Simulation summary

We ran r2SCAN+rVV10 on the reaction SiH2Cl2(g) → SiHCl2* + H* (dissociative adsorption) at two neighbouring rebonded atoms at a step's foot (bare Ge and bare Ge) on stepped Si(001)-(2×1) with rebonded SB steps, H-terminated except at the reaction site (periodic surface cell, 4.73 nm²) and found that its length of the new Si-Ge bond in the product is 2.37 Å and its length of the new H-Ge bond in the product is 1.53 Å.